formula; symmetry; case; theory; remark; result
Pca21-phase HfO2 with yttrium on 6.25% of its cation sites, 1.56% of its O sites vacant to compensate and a further 1.56% vacant without compensation; -; stress-free, one quasi-random Hf30Y2O62 cell; r2SCAN; not checked against measurements; "mean static permittivity (at fixed strain) 21.8; mean optical permittivity 4.82; static permittivity along the long axis a (at fixed strain) 19.1; static permittivity along b (at fixed strain) 23.3; static permittivity along the polar axis c (at fixed strain) 22.8"
aqueous equilibrium [Au(H2O)2]⁺ + SO4²⁻ ⇌ [Au(SO4)(H2O)]⁻ + H2O; -; ligand, in any protonation state: sulfate; LC-ωPBE-D3(BJ)/SMD//B3LYP-D4 with no outer waters; "the same calculation in ωB97M-V/SMD missed its lab check; the method's mean absolute error on like measurements is 8.8 log units"; log10 of the binding constant at 25 °C 9.0
gaseous Ta(O)Me3; -; name: trimethyloxotantalum; r2SCAN-D4//ωB97X-D3(BJ); not checked against measurements; "vertical ionization energy 9.72 eV; adiabatic ionization energy 9.26 eV; adiabatic electron affinity 0.11 eV; anion vertical detachment energy 0.78 eV"
CH2NH on the Ni/Si-terminated NiSi(010) surface (b < a < c setting); -; -; detailed balance with unit sticking on rev-vdW-DF2; this method missed its lab check on binding energies; "log10 of the desorption rate constant in s⁻¹ (200 °C) -7.5; log10 of the desorption rate constant in s⁻¹ (300 °C) -3.1; log10 of the desorption rate constant in s⁻¹ (400 °C) 0.0"
gaseous SnHCl⁺; -; doublet, rearranged, cation of: chlorohydridotin; ωB97X-D3(BJ); -; "Sn-H distance 3.247 Å; Sn-Cl distance 2.700 Å; Cl-Sn-H angle 23 degrees"
amorphous InGaZnO4 quenched at 3 K/ps; -; O atom (bonded to 1 In, 1 Ga and 2 Zn at 1.90 to 2.15 Å), defect-free, quenched sample 8; r2SCAN with semicore states; "such values missed their lab check; a learned potential made the glass"; quadrupole coupling C_Q of ¹⁷O 3.01 MHz
gaseous AlH(vinyl); -; name: hydrido(vinyl)aluminium; binary-encounter-Bethe (BEB) theory on Hartree-Fock orbitals with an ωB97M-V threshold; not checked against measurements; "peak total electron-impact ionization cross section 9.01 Å²; electron energy at the peak of the ionization cross section 60 eV"
the gas-phase dissociative electron attachment e⁻ + Ru(Me-amd)2(CO)2 → Ru(Me-amd)(CO)2 + Me-amd⁻; -; Me-amd: N,N'-dimethylacetamidinato; PBE0-D3(BJ)//ωB97X-D3(BJ); not checked against measurements; thermochemical threshold energy at 0 K 1.39 eV
bare RuAl (110) substrate; -; "C atom (bonded to 3 H and Si; one of 3 alike) of intact adsorbed SiMe3(NMe2), coverage 1.00 per nm²"; r2SCAN on r2SCAN+rVV10 geometries; -; "Bader charge of C (ground state) -0.73 e; range of the initial-state C 1s shifts over the like atoms (highest less lowest) 0.31 eV"
gas-phase reaction CH3C(O)CHCO → OCCHCO + CH3; -; -; a collision-limit estimate on PBE0-D3(BJ) with Lindemann falloff; not checked against measurements; log10 of an upper bound on the rate constant in s⁻¹ (300 °C, in 100 Pa of N2) -12.5
clean (0001) facet of Ru; -; reaction Ru(EtCp)2 → Ru(EtCp)* + EtCp* (Ru(EtCp)2 = bis(ethylcyclopentadienyl)ruthenium), 1.01 nm² cell; rev-vdW-DF2//r2SCAN+rVV10; not checked against measurements; reaction energy (from the separated reactants to the adsorbed products) -3.41 eV
polar o-phase (Pca21) HfO2 (101) film with 8 layers of metal ions and vacuum on both sides; -; polar axis c, with 4 H2O taken up on each face and 1 × (H⁺ taken off on the positive face and H⁺ added on the negative face) per 36 Å² cell; r2SCAN+rVV10; not checked against measurements; "spacing between cation layers 1 and 2 (counted from the polarization's positive face) 1.678 Å; spacing between cation layers 2 and 3 (counted from the polarization's positive face) 1.869 Å; spacing between cation layers 3 and 4 (counted from the polarization's positive face) 1.807 Å; spacing between cation layers 4 and 5 (counted from the polarization's positive face) 1.807 Å; spacing between cation layers 5 and 6 (counted from the polarization's positive face) 1.812 Å; spacing between cation layers 6 and 7 (counted from the polarization's positive face) 1.825 Å"
electron-attachment-induced OH loss from gas-phase Se(OH)2 giving Se(OH)⁻; -; -; PBE0-D3(BJ)//ωB97X-D3(BJ); not checked against measurements; thermochemical threshold energy at 0 K 1.13 eV
clean (100) surface of TiN; -; "reaction [C4H10O3P]* + Mo(cht)(CO)3 → [C4H10O3P]Mo(cht)(CO)2* + CO (Mo(cht)(CO)3 = tricarbonyl(cycloheptatriene)molybdenum) at a full inhibitor layer of butylphosphonic acid (bound by BuPO3H2 → PC4H10O3* + ½ H2; 5.6 per nm²), 1.78 nm² cell, gas at 10 Pa"; transition-state theory on optB88-vdW//r2SCAN+rVV10; "not checked against measurements; a structure isn't fully relaxed; from a constrained structure, not a true saddle; the final products' energy is unknown; with estimated vibrations"; "log10 of the net rate per site in s⁻¹, ignoring competing reactions (150 °C) -110.7; log10 of the net rate per site in s⁻¹, ignoring competing reactions (250 °C) -90.2; log10 of the net rate per site in s⁻¹, ignoring competing reactions (350 °C) -76.2"
LuPdAl; P-62m, hexagonal; r2SCAN structure; LAK; -; "product ρλ of resistivity and mean free path (constant mean free path, along a) 17.0 ×10⁻¹⁶ Ω m²; product ρλ of resistivity and mean free path (constant mean free path, along c) 7.66 ×10⁻¹⁶ Ω m²; product ρλ of resistivity and mean free path (constant mean free path, from the conductivity's mean over directions) 12.1 ×10⁻¹⁶ Ω m²"
free pair of neutral cadmium and cesium atoms; -; lowest electronic state found, relative to the separate atoms; scalar-relativistic CCSD(T); not checked against measurements; "interaction energy (0.45 Å apart) 4844.2 eV; interaction energy (0.5 Å apart) 3586.6 eV; interaction energy (0.6 Å apart) 2025.2 eV; interaction energy (0.7 Å apart) 1190.9 eV; interaction energy (0.8 Å apart) 751.3 eV; interaction energy (0.9 Å apart) 478.8 eV"
PtAl; P213; free-standing 0.75 nm diameter [111] nanowire, 26 atoms per repeat, as Al13Pt13, 300 K, current along the wire; RPBE on rescaled r2SCAN geometries; "not checked against measurements; partly reconstructed from the ideal cut; very sensitive to the Fermi level"; "ballistic conductance (Fermi level shifted by -0.2 eV) 1.62 G₀; ballistic conductance (Fermi level shifted by -0.1 eV) 0.801 G₀; ballistic conductance (Fermi level shifted by +0.1 eV) 2.20 G₀; ballistic conductance (Fermi level shifted by +0.2 eV) 2.22 G₀"
amorphous InGaZnO_x (In/Ga/Zn molar ratio 2/1/2); -; O atom (bonded to 1 In, 1 Ga and 2 Zn at 1.98 to 2.21 Å), defect-free, quenched sample 3; r2SCAN; "such values missed their lab check; a learned potential made the glass"; "quadrupole coupling C_Q of ¹⁷O 1.63 MHz; field-gradient asymmetry η 0.22"
aqueous conversion of [Cu(H2O)4]⁺ (tetrahedral, singlet) to [Cu(H2O)2]⁺ (linear, singlet); -; balanced by liquid water; ωB97M-V/SMD//B3LYP-D4 with no outer waters; not checked against measurements; standard Gibbs energy change at 25 °C -0.9 kJ/mol
stack of ZrO2 (monoclinic, (010) orientation) between TiN(001) electrodes with its oxygen content raised by 5.5 atoms/nm²; -; "Zr atom (bonded to 8 O at 2.10 to 2.53 Å; 3.2 Å from the defect's centre; 3.0 Å into the monoclinic ZrO2(010) from the electrode's outer plane) at H on O's site (2.0 Å into the monoclinic ZrO2(010) from the electrode's outer plane) in a stack"; r2SCAN; "one small model of the interface; includes a wider rearrangement of the stack; atoms move off their sites"; "Bader charge of Zr (ground state) 2.69 e; gain of electrons on the atom with a core hole (in the bands within about 1 eV of the Fermi level) 0.61"
CoSi2; Fm-3m; free-standing 1.24 nm thick (100) film, 9 atomic layers, both faces Si-terminated, 300 K, current along [001]; PBEsol on rescaled r2SCAN geometries; not checked against measurements; "ballistic conductance per width (Fermi level shifted by -0.2 eV) 15.2 G₀/nm; ballistic conductance per width (Fermi level shifted by -0.1 eV) 15.2 G₀/nm; ballistic conductance per width (Fermi level shifted by +0.1 eV) 13.8 G₀/nm; ballistic conductance per width (Fermi level shifted by +0.2 eV) 12.9 G₀/nm"
interstitial carbon near the 4H-SiC(1-100)/SiO2 interface; -; 0.1 Å into the amorphous SiO2 from interface 1, bonded to 1 C + 1 O + 1 Si at charge +2, bonded to 1 C + 3 Si at charge -2; HSE06; "one site in one model; a metastable level; includes a wider rearrangement of the stack; this method missed its lab check; includes rebonding"; "vertical level above valence band of 4H-SiC (charge +1 to 0) 2.17 eV; relaxation energy after the vertical transition (charge +1 to 0) 1.33 eV; mass-weighted displacement ΔQ between the charge states (+1/0) 14.3 amu^½ Å"
a-Si2N2O with NH2, OH and NH surface densities of 1.7, 3.4 and 3.4 nm⁻²; -; SiH4 adsorbed, 1.18 nm² cell; optB88-vdW//r2SCAN+rVV10; "not checked against measurements; one patch of a glass that a learned potential made; the slab has a lower form"; molecular adsorption energy (negative if bound) -0.35 eV
amorphous MoO3 with 4.1 OH per nm² (a model of molybdenum's native oxide); -; reaction O-H* + Mo(cht)(CO)3 → O-Mo(CO)3(cht·H)* (Mo(cht)(CO)3 = tricarbonyl(cycloheptatriene)molybdenum), 1.46 nm² cell; HSE06-D3(BJ)//r2SCAN+rVV10; "r2SCAN+rVV10 missed its lab check on barriers; an electron probably moves on adsorption; its electronic state is in doubt; one patch of a glass that a learned potential made"; activation barrier (from the adsorbed state) 2.11 eV